Calculated properties

Formula  Symmetry  Case  Theory  Remark  E_f [eV]
TiWPt2Si4  P4/mmm  neutral W vacancy, 32-atom cell, from the pure elements  r²SCAN-L  doubtful: it includes the strain energy of another functional's geometry  0.63
monoclinic Ti3GeO8  P2  neutral O interstitial (O(i)), 24-atom cell, from the pure elements  SevenNet-l3i5 (machine-learned potential)  -  2.04